Compound  Symmetry  System  Functional  Calculated band gap [eV]
C4H7I2NSe2  Cc  on the lattice of C4H7I2NS2  DD-r²SCANH+SOC  3.68
C6 Cr1 Mo2 Nb1 W2  #8  -2.4% biaxial strain in the (001) plane  HISS  0.00